r2SCAN+rVV10 gives glassy Si–O–N (37.2 at.% Si, 39.6 at.% O and 23.2 at.% N) (remark: a learned potential made the glass) an ion-clamped dielectric constant of 2.88 and an εs of 5.67.

r2SCAN+rVV10 gives glassy Al–Si–O–N (22.8 at.% Al, 15.2 at.% Si, 57.1 at.% O and 5 at.% N) (remark: a learned potential made the glass) an ion-clamped dielectric constant of 2.68 and an εs of 6.92.

r2SCAN+rVV10 gives amorphous Zr95La5 oxynitride with 20% N (remark: a learned potential made the glass) an ion-clamped dielectric constant of 5.36 and an εs of 26.4.

r2SCAN+rVV10 gives glassy Si–Sr–O–N (26.2 at.% Si, 16.1 at.% Sr, 36.4 at.% O and 21.4 at.% N) (remark: a learned potential made the glass) an ion-clamped dielectric constant of 3.17 and an εs of 10.8.

r2SCAN+rVV10 gives glassy Si–B–Ba–O–N (20.4 at.% Si, 11.6 at.% B, 8 at.% Ba, 47.4 at.% O and 12.6 at.% N) (remark: a learned potential made the glass) an ion-clamped dielectric constant of 2.73 and an εs of 8.16.

r2SCAN+rVV10 predicts that glassy Si–B–O–N (25 at.% Si, 12.3 at.% B, 51.4 at.% O and 11.3 at.% N) (remark: a learned potential made the glass) has an ion-clamped dielectric constant of 2.42 and an εs of 4.26.

r2SCAN+rVV10 gives glassy Hf23.4Ga9.4Zr2.1O65.1 (remark: a learned potential made the glass) an ion-clamped dielectric constant of 4.18 and an εs of 18.0.

r2SCAN+rVV10 gives glassy Hf–La–Zr–O–N (18.6 at.% Hf, 14.5 at.% La, 4.1 at.% Zr, 54.7 at.% O and 8.2 at.% N) (remark: a learned potential made the glass) an ion-clamped dielectric constant of 4.71 and an εs of 23.2.

r2SCAN+rVV10 gives amorphous Hf60Ba35Sc5 oxide (remark: a learned potential made the glass) an ion-clamped dielectric constant of 3.79 and an εs of 18.4.

r2SCAN+rVV10 gives glassy BCN (atomic ratio B:C:N = 62:9:29, density 3.236 g/cm³) (remark: a learned potential made the glass; the glass is under strong stress) an ion-clamped dielectric constant of 9.05 and an εs of 15.1.

r2SCAN+rVV10 gives glassy Zr16.2Si8.8Hf5.8La3O66.2 (remark: a learned potential made the glass) an ion-clamped dielectric constant of 3.94 and an εs of 16.7.

r2SCAN+rVV10 gives glassy GeAsS (atomic ratio Ge:As:S = 9:19:72) (remark: a learned potential made the glass) an ion-clamped dielectric constant of 5.17 and an εs of 6.83.

r2SCAN+rVV10 predicts that glassy Al26.1Ba17.4O56.5 (remark: a learned potential made the glass) has an ion-clamped dielectric constant of 2.98 and an εs of 12.6.

r2SCAN+rVV10 gives glassy Zr27.7Si5.7O66.7 (remark: a learned potential made the glass) an ion-clamped dielectric constant of 4.34 and an εs of 20.9.

r2SCAN+rVV10 gives glassy In27.9Sn8.5Zn2.3O61.2 (remark: a learned potential made the glass) an ion-clamped dielectric constant of 4.43 and an εs of 16.6.

r2SCAN+rVV10 predicts that glassy Al29.8Mg12.8O57.4 (remark: a learned potential made the glass) has an ion-clamped dielectric constant of 2.79 and an εs of 9.05.